DFT results

## Co/Si-terminated CoSi(100) with adsorbed cyclo-CH(SiCl)CHCHCHCH
rev-vdW-DF2 results
d_max(C-C) within the adsorbate: 1.52 Å

## trigonal ditantalum carbide (Ta2C) (space group P-3m1, trigonal), aluminum dopant on a tantalum site (Al_Ta)
RPBE on r2SCAN geometries results
remark: not checked against measurements
dissolution energy of Al with elemental bulk Al and Ta as reference states: 1.74 eV

## pristine TiN(100), reaction Mo(NtBu)2(NMe2)2 → Mo(NtBu)2(NMe2)* + NMe2* (Mo(NtBu)2(NMe2)2 = bis(tert-butylimido)bis(dimethylamido)molybdenum) at a full inhibitor layer of acetylacetone (enol) (bound by Hacac → C5H7O2* + ½ H2; 3.4 per nm²), 1.78 nm² cell, gas at 10 Pa
transition-state theory on rev-vdW-DF2//r2SCAN+rVV10 results
remark: not checked against measurements; from a constrained structure, not a true saddle; its electronic state is in doubt; with estimated vibrations
kB T² d ln k/dT for the reaction from the adsorbed state at 250 °C: 4.30 eV
log10 of the rate constant from the adsorbed state in s⁻¹ at 250 °C: -32.9

## aqueous-phase Si–Si bond scission in the Si(OH)3-SiH3 cluster model of Si through acid hydrolysis by H3O⁺, 3 further explicit waters, etchant at 1 mol/L, associative path
DLPNO-CCSD(T)/CBS//B3LYP-D4 plus ωB97M-V/SMD solvation results
remark: this method missed its lab check; the change with temperature is unreliable; probably too high, as the hydronium must stay beside the bond
decadic logarithm of the Eyring–Polanyi rate per bond in s⁻¹ at 80 °C with etchant at 1 mol dm⁻³: -11.5
decadic logarithm of the Eyring–Polanyi rate per bond in s⁻¹ at 160 °C with etchant at 1 mol dm⁻³: -8.9

## the aqueous cleavage of the Si-H bond of Si(SiH3)(CH3)(OH)-H (a cluster model of silicon with carbon) by HF2⁻, 3 further explicit waters, etchant at 1 mol/L, associative path
ωB97M-V/SMD//B3LYP-D4 results
remark: this method missed its lab check
ΔEel(separated reactants → reactant complex): -34.1 kJ mol⁻¹
relative electronic energy of TS1 (Si–F formation and 2 H transfers, separated reactants taken as zero): 4.4 kJ mol⁻¹
electronic energy of INT (adduct) relative to infinitely separated reactants: -12.8 kJ mol⁻¹
ΔE‡_elec (separated reactants → TS2, Si–H bond rupture with H transfer): 5.7 kJ mol⁻¹
electronic energy of the exit-channel complex relative to the separated-reactant asymptote: -111.4 kJ mol⁻¹

## clean (100) surface of tungsten, one impact of a neutral 8 eV He atom, incident along the normal, on a line that passes 0.35 Å from W 1.5 Å below the top and 1.87 Å from W 3.1 Å below the top, slab at 0 K, depths below the host's highest atom, negative above it
r2SCAN molecular dynamics results
remark: one trajectory, not a mean
projectile depth in the 0.7 fs snapshot: -2.77 Å
projectile depth in the 4 fs snapshot: -2.12 Å
projectile depth in the 7.5 fs snapshot: -1.47 Å
projectile depth in the 11.1 fs snapshot: -0.83 Å
projectile depth in the 15.2 fs snapshot: -0.19 Å
projectile depth in the 20 fs snapshot: 0.28 Å

## Si(001)-2×1 with all other surface sites capped by H, band of the antisymmetric C-H stretch of CH3 bonded to Ge (2 modes per cell) at the reacting site after the step SiH3CH3(g) → SiH3* + CH3* (at the two atoms of one dimer (bare Ge and bare Ge)), 2.4 nm² cell
r2SCAN+rVV10 results
remark: the product may have lower forms
lowest harmonic frequency in the band: 3125 cm^-1
harmonic wave number of the uppermost mode in the band: 3131 cm^-1

## monoclinic Hf0.5Zr0.5O2, space group P21/c, doped with indium (12.5% of cation sites) and containing 3.12% compensating oxygen vacancies, stress-free, one quasi-random Hf14Zr14In4O62 cell
r2SCAN+rVV10 results
orientationally averaged static dielectric constant, clamped cell: 17.7
lowest eigenvalue of the clamped static dielectric tensor: 15.1
intermediate principal value of the clamped static dielectric tensor: 18.0
largest principal static εr at constant strain: 19.9

## amorphous oxide with a metal composition of In:Ga:Zn = 1:3:6, O atom (bonded to 1 In, 1 Ga and 2 Zn; 3.13 Å from the defect) at interstitial H (charge -1; as a hydroxyl; nearest metals Zn at 2.5 Å, Zn at 2.6 Å, Zn at 2.7 Å, Ga at 2.8 Å and Ga at 2.8 Å)
r2SCAN results
remark: such values missed their lab check; a learned potential made the glass; metals trap two of the electrons, and in HSE06 such forms are almost never as stable as charge +1
¹⁷O quadrupole coupling constant (C_Q): 3.23 MHz
electric field gradient asymmetry parameter: 0.43

## the gas-phase reaction SiBr(OMe)3 → SiBr(OMe)2 + OMe
ωB97M(2)//PBE0-D3(BJ) results
remark: not checked against measurements
reaction enthalpy for bond cleavage at 298 K: 507.9 kJ mol⁻¹

## diamond-structure Si (Fd-3m) in which B replaces 0.781% of the atoms (N_B = 3.9×10²⁰ cm⁻³), periodic array of neutral dopants, at the undoped r2SCAN lattice, no spin-orbit coupling
HSE06 on r2SCAN geometries results
remark: not checked against measurements
VBM energy of the doped crystal relative to the pristine VBM, after alignment at the host cores: 0.061 eV
VBM spectral weight: 99 %
B contribution to the valence band maximum: 1.3 %
host-core-aligned shift of the conduction band minimum (CBM) with doping: 0.035 eV
conduction-band-edge spectral weight after doping: 100 %
boron character of the conduction band edge: 0.2 %

## gas-phase conversion of SiH2Cl2 to SiH2ClOOH via protonolysis by H2O2 with release of HCl
ωB97X-D3(BJ) results
entropy change of the reaction at 298 K and 1 bar: -9.9 J/(mol K)
ZPE contribution to the enthalpy of reaction: -9.1 kJ mol⁻¹

## amorphous oxide with a metal composition of In:Ga:Zn = 5:1:6, O vacancy (charge +1; the missing O was bonded to 4 In; nearest metals In at 1.7 Å, In at 2.2 Å, In at 2.3 Å, In at 2.4 Å and Zn at 3.7 Å)
HSE06 results
remark: not checked against measurements; a learned potential made the glass; it may ionize in a larger cell
ΔE vs. the mean of the q+1 and q−1 charge states (state q never stable if ΔE > 0): 0.65 eV

## clean c-TaN(100) with a distorted structure, surface N atom (bonded to 5 Ta, and to Mo of the adsorbate; 0.6 Å below the adsorbate-free surface's top heavy atom) beside intact adsorbed MoO2Cl2, coverage 0.65 per nm²
r2SCAN ΔSCF on r2SCAN+rVV10 geometries results
remark: its lab check passed, but had no case like this; the thin slab distorts; the surface is metastable, as it has a lower form; the slab is probably too thin, so it may be 0.4 eV off
Fermi-referenced N 1s XPS binding energy calibrated to a single measured peak: 397.96 eV
N 1s chemical shift referenced to the substrate's own N 1s line: -0.46 eV
initial-state component of the N 1s binding energy shift with respect to the substrate line: -0.54 eV
relaxation contribution to the N 1s chemical shift with respect to the substrate peak: 0.08 eV

## Hf(NEtMe)4 adsorbed on α-cristobalite SiO2(101) with 4.9 Si-CH3 per nm², coverage 0.61 per nm², intact
r2SCAN+rVV10 results
slab deformation energy: 0.03 eV
distortion energy of the adsorbate, E_dist,ads: 0.05 eV
interaction energy of adsorbate and substrate frozen in their adsorbed geometries: -0.72 eV
nonlocal dispersion contribution to the adsorption energy: -0.58 eV

## gas-phase oxygen atom transfer reaction RhCl(CO)2 + N2O → RhOCl(CO)2 + N2
transition-state theory with Eckart tunneling on CCSD(T)//ωB97X-D3(BJ) results
remark: the same calculation in ωB97M-V missed its lab check on rates; needs a change of spin, so may be far slower; its basis overbinds saddles with such heavy atoms, so the barrier is probably too low
base-10 logarithm of the bimolecular rate constant in cm³ molecule⁻¹ s⁻¹ for the singlet path at 100 °C in the high-pressure limit: -25.5
base-10 logarithm of the bimolecular rate constant in cm³ molecule⁻¹ s⁻¹ for the singlet path at 200 °C in the high-pressure limit: -22.9
base-10 logarithm of the bimolecular rate constant in cm³ molecule⁻¹ s⁻¹ for the singlet path at 300 °C in the high-pressure limit: -21.1
base-10 logarithm of the bimolecular rate constant in cm³ molecule⁻¹ s⁻¹ for the singlet path at 400 °C in the high-pressure limit: -19.8